Computed values

## CsSc2OsS2 (P-3m1)
r²SCAN results
formation energy: -1.06 eV/atom

## Sr5V3O13 (P63/m)
r2SCANh results
formation energy: -3.04 eV/atom

## La3Pd20Ge6 (Fm-3m, No. 225)
PBEsol results
formation energy: -0.68 eV/atom

## Zr4Co4Si7 (I4/mmm, No. 139)
r²SCAN results
formation energy: -0.76 eV/atom